When bulk CuTa2O6 (phase not stated) is measured, the band gap is 2.4 eV (approximate). According to DFT-PBEsol, the (100) surface of CuTa2O6 [P-1] (7.3 Å film) (remark: not the ground state) has a computed band gap of 0.17 eV.
At the r2SCAN+D3(BJ)-ATM level, the (11-20) surface of VTlF2 [R-3m] (8.2 Å film) shows a computed band gap of 0.00 eV.
When CdO (Fm-3m) is measured, the optical gap is 2.2 eV. According to DFT (LDA), wurtzite cadmium(II) oxide has a computed band gap of 0.00 eV.
At the DFT-r2SCAN level, a (110)-oriented monoclinic Ni7Zn3 surface [C2/m] (thickness t = 10.3 Å) shows a computed band gap of 0.00 eV.
According to DFT-HSE06, a (110) film of MgAgBi (with a thickness of about 12 Å) has a computed band gap of 0.00 eV.
According to DFT-r2SCAN, the (101) surface of BaBe2N2 [I4/mcm] (4.7 Å film) has a computed band gap of 1.89 eV.
At the DFT-HSE06 level, a (11-20)-oriented hexagonal NbPtCu surface [P-6m2] (thickness t = 10.8 Å) shows a computed band gap of 0.00 eV.
According to DFT-r2SCAN, the (11-20) surface of FeCoNi2 [P-3m1] (4.9 Å film) has a computed band gap of 0.00 eV.
At the DFT-HSE06 level, orthorhombic Cu2InSb [Pmc21] shows a computed band gap of 0.00 eV.
At the DFT-HSE06 level, a (001)-oriented monoclinic Zr5S2 surface [C2/c] (thickness t = 12.7 Å) shows a computed band gap of 0.00 eV.
According to rSCAN, monoclinic BaHBr2 [Pm] has a computed band gap of 5.24 eV.
At the PBEsol+DMFT level, a (100) film of Rh6CoPt2 (about 11 Å thick, orientation given in the ordered crystal's axes, with iridium in place of the outermost rhodium) shows a computed band gap of 0.00 eV.
Experiment gives bulk NiB (Cmcm) a band gap of 0 eV (metallic, no gap). At the DFT-PBEsol level, the (001) surface of NiB [Cmcm] (8.9 Å film) shows a computed band gap of 0.00 eV.
According to DFT-PBEsol, a (10-10)-oriented hexagonal ZrIrP surface [P-62m] (thickness t = 22.1 Å) has a computed band gap of 0.00 eV.
At the HISS level, BaPdO3 [C2/m] shows a computed band gap of 4.18 eV.
According to DFT-PBEsol, a (11-20)-oriented trigonal NaAgCdSe2 surface [P3m1] (thickness t = 6.5 Å) has a computed band gap of 1.13 eV.
According to HISS, a (11-20)-oriented hexagonal ScZnIn surface [P63mc] (thickness t = 6.7 Å) has a computed band gap of 0.00 eV.
At the DFT-HSE06 level, hexagonal MgCdZnS3 [P63mc] shows a computed band gap of 2.82 eV.
At the rVV10 level, a (0001)-oriented beta-uranium sesquinitride surface (thickness t = 11.3 Å) shows a computed band gap of 0.00 eV.
According to HSE06+D3, a sheet of GeSbTe3 [R-3] (1 layer) has a computed band gap of 1.21 eV.
According to HISS, orthorhombic FeCo5 [Cmmm] has a computed band gap of 0.00 eV.
According to PBEsol+DMFT, a (010)-oriented orthorhombic TiPtSi2 surface [Pmn21] (thickness t = 11.1 Å) has a computed band gap of 0.00 eV.
As measured, bulk BaZnOS (orthorhombic) has a band gap of 3.9 eV. At the HSE12 level, the (11-20) facet of trigonal BaZnOS (barium zinc oxysulfide) [P3m1] (thickness t = 4.0 Å) shows a computed band gap of 3.96 eV.
According to HSE12s, a (110)-oriented orthorhombic HfSnS3Se surface [Imm2] (thickness t = 5.2 Å) has a computed band gap of 1.99 eV.